{"formula": "Ir1 Rh1 W2", "case": "slab cut parallel to the (110) plane, about 8 Å thick, with copper in place of the outermost rhodium", "xc": "r²SCAN", "density of states within about 0.2 eV of the Fermi level [states/eV per atom]": 0.763}
{"formula": "Ni1 Pt2 Ru3(11-20)", "sg": "No. 156", "case": "film thickness 5.4 Å", "xc": "HISS", "remark": "doubtful: it includes the strain energy of another functional's geometry", "surface energy [J/m2]": 2.8}